Computed values

crystal, case, method, remark, size of the quadrupole coupling C_Q of ¹⁷O (mean over the 6 sites where it's bonded to 2 In and 1 Ga) [MHz], "size of the quadrupole coupling C_Q of ¹⁷O (mean over the 8 sites where it's bonded to 2 In, 1 Ga and 1 Zn) [MHz]", size of the quadrupole coupling C_Q of ¹⁷O (mean over the 3 sites where it's bonded to 2 In and 2 Zn) [MHz], size of the quadrupole coupling C_Q of ¹⁷O (mean over the 3 sites where it's bonded to 3 In and 1 Ga) [MHz], size of the quadrupole coupling C_Q of ¹⁷O (mean over the 4 sites where it's bonded to 1 In and 2 Ga) [MHz], "size of the quadrupole coupling C_Q of ¹⁷O (mean over the 7 sites where it's bonded to 1 In, 1 Ga and 1 Zn) [MHz]"
InGaZnO4 with an amorphous structure, O atom (of those within 4 Å) whose 1s level changes most at an O vacancy (charge 0), LAK on r2SCAN geometries, such values missed their lab check; a learned potential made the glass; some sites may ionize in a larger cell; some sites include a lasting rearrangement of the glass, 3.91, 2.93, 2.51, 2.50, 4.80, 4.43